Calculated properties

1. tetragonal La2Ir3GaGe4 (P-4m2): r²SCAN number of electrons in occupied 4p states per Ge atom 2.7, occupied Ge 4p band centre relative to EF -3.72 eV
2. rhombohedral Na4Np3ZrS8 (R-3m): r²SCAN total magnetic moment per atom 0.00 μB/atom
3. MgPd6Te (P4/mmm): r²SCAN partial DOS of Pd 4d states at EF per eV and Pd atom 0.53, partial DOS of Te 5s states at EF per eV and Te atom 0.015, partial DOS of Te 5p states at EF per eV and Te atom 0.65
4. orthorhombic TiMoSi (Pnma): r²SCAN real part of the dielectric function at 633 nm 6.7, imaginary part of the dielectric function at 633 nm 28